We ran DFT-r2SCAN on TiWC2 (R-3m) and found that its V/N is 10.2 Å3/atom.